Task: estimate the RPBE//rev-vdW-DF2 result for RuO₄(g) → Ru(s) + 2 O₂(g) (remark: this method missed its lab check, putting depositions too far uphill).
Answer: electronic reaction energy ΔE_r 3.46 eV, reaction free energy ΔG(T = 200 °C, p_i = 1 bar for each gas) 2.68 eV, reaction free energy ΔG(T = 300 °C, p_i = 1 bar for each gas) 2.52 eV and reaction free energy ΔG(T = 400 °C, p_i = 1 bar for each gas) 2.37 eV

Task: estimate the rev-vdW-DF2 result for the reaction MoO2(acac)2(g) + 4 NH3(g) → Mo(s) + 4 HCN(g) + 6 CO(g) + 11 H2(g) (acac: acetylacetonate) (remark: this method missed its lab check, putting depositions too far uphill).
Answer: electronic reaction energy ΔE_r 19.08 eV, reaction free energy ΔG(T = 200 °C, p_i = 1 bar for each gas) 5.61 eV, reaction free energy ΔG(T = 300 °C, p_i = 1 bar for each gas) 3.40 eV and reaction free energy ΔG(T = 400 °C, p_i = 1 bar for each gas) 1.16 eV